DFT results

Q: What does r²SCAN give for AgCu2TaTe2S2 (space group Cmm2, no. 35)?
A: The ρ_calc is 5.92 g/cm³, the decomposition energy (negative if stable) is 33 meV atom⁻¹ and the crystal binding energy relative to isolated atoms is 4.13 eV atom⁻¹.

Q: What does r²SCAN give for Ba3Sr2Sc4NbO13 (space group P-1, no. 2)?
A: The ρ_calc is 5.17 g/cm³, the decomposition energy (negative if stable) is 71 meV atom⁻¹ and the crystal binding energy relative to isolated atoms is 6.36 eV atom⁻¹.

Task: estimate the r²SCAN result for W3Pt3C2 (space group P-6m2, no. 187) (without spin polarization).
Answer: ρ_calc 18.51 g/cm³, crystal binding energy relative to isolated atoms 7.18 eV atom⁻¹ and D(E_F) 0.532 per eV per atom

Task: estimate the r²SCAN result for rhodium aluminide (RhAl) (space group P2_13, no. 198).
Answer: ρ_calc 7.85 g/cm³, decomposition energy (negative if stable) 184 meV atom⁻¹, crystal binding energy relative to isolated atoms 5.50 eV atom⁻¹ and D(E_F) 0.16 per eV per atom
In experiments on RhAl (Pm-3m), the density is 8.1 g/cm³ (X-ray).

Task: estimate the r²SCAN result for Ta8Nb4N12H (space group Amm2, no. 38) (without spin polarization).
Answer: ρ_calc 12.81 g/cm³, crystal binding energy relative to isolated atoms 7.14 eV atom⁻¹ and D(E_F) 0.064 per eV per atom

Q: What does r2SCAN+rVV10 give for Bi4InTe7 (space group P-3m1)?
A: The ρ_calc is 7.50 g/cm³, the decomposition energy (negative if stable) is 19 meV atom⁻¹, the crystal binding energy relative to isolated atoms is 2.81 eV atom⁻¹ and the D(E_F) is 0.33 per eV per atom.

Task: estimate the r²SCAN result for MgCu2-type ZrZn2.
Answer: ρ_calc 7.41 g/cm³, decomposition energy (negative if stable) -52 meV atom⁻¹, crystal binding energy relative to isolated atoms 3.25 eV atom⁻¹ and D(E_F) 0.44 per eV per atom
In the lab, ZrZn2 (Fd-3m) shows a density of 7.16 g/cm³ (cubic).

Task: estimate the LDA result for W35C37 (space group Cm, no. 8).
Answer: ρ_calc 15.67 g/cm³, decomposition energy (negative if stable) 101 meV atom⁻¹ and D(E_F) 0.14 per eV per atom

Q: What does r²SCAN give for CsTh6Zn2Al7Si7As2 (space group P-6m2, no. 187) (without spin polarization)?
A: The ρ_calc is 6.47 g/cm³, the crystal binding energy relative to isolated atoms is 4.66 eV atom⁻¹ and the D(E_F) is 0.469 per eV per atom.

Q: What does r²SCAN give for LaRu3Si2 (space group P6/mmm, no. 191)?
A: The ρ_calc is 8.27 g/cm³, the decomposition energy (negative if stable) is 94 meV atom⁻¹, the crystal binding energy relative to isolated atoms is 6.05 eV atom⁻¹ and the D(E_F) is 0.26 per eV per atom.

Task: estimate the r2SCAN+rVV10 result for Sr3Bi2Se6 (space group R-3m, no. 166).
Answer: ρ_calc 5.84 g/cm³, decomposition energy (negative if stable) 31 meV atom⁻¹ and crystal binding energy relative to isolated atoms 3.93 eV atom⁻¹

Task: estimate the r2SCAN+rVV10 result for Sn5Se4 (space group P2_1/c, no. 14).
Answer: ρ_calc 5.82 g/cm³, decomposition energy (negative if stable) 97 meV atom⁻¹ and crystal binding energy relative to isolated atoms 3.45 eV atom⁻¹